DFT results

The recoil ejection of InBr from the surface of reconstructed a-InGaZnO4 surface with OH, where Br has displaced OH at 6.9 per square nanometre (kick along the outward normal to the group InBr as a whole, which has 3 In-O and 2 In-Br bonds to the surface and whose In lies 1.83 Å below the highest atom, 1.16 nm² cell at 0 K) was studied in DFT-r2SCAN (remark: a learned potential made the glass), where its mean indium-oxygen bond length to the surface before the kick equals 2.19 angstrom, its mean indium-bromine bond length to the surface before the kick equals 2.92 angstrom, its pre-kick In-Br bond length in the group equals 2.48 angstrom, its net Bader (AIM) charge on the group in the pre-recoil state equals 1.20 e, its QTAIM charge of the kicked In atom prior to the kick equals 1.70 e and its mean Bader charge ⟨q_Br⟩ of its bonding partners before the recoil equals -0.53 e.